PBEsol+SOC run on AlRhFeHf (No. 216), (110) face, 4.3 Å thick film finished: vacuum work function = 4.2 eV
DFT (r2SCAN) run on YPdAuAg (I-4m2), neutral Y vacancy, 32-atom cell finished: average DOS within approximately ±0.4 eV of the Fermi level = 0.411 states/eV per atom
TM run on ZrTaSnSe6 (Cm) finished: average DOS within approximately ±0.2 eV of the Fermi level = 0.250 states/eV per atom
DFT (r2SCAN) run on Ba4PoI4 (No. 12) finished: average DOS within approximately ±0.2 eV of the Fermi level = 0.441 states/eV per atom